Calculated properties

According to SCAN+rVV10, Sc$_6$Ga$_2$N [Fm$\bar{3}$m] has an average DOS within approximately ±0.2 eV of the Fermi level of 0.902 states/eV per atom.